First-principles data

Task: estimate the DFT-r2SCAN result for tetragonal Ni1 Si2 Y1 Zn1 in I-4m2.
Answer: magnetic moment per atom 0.0 μB/atom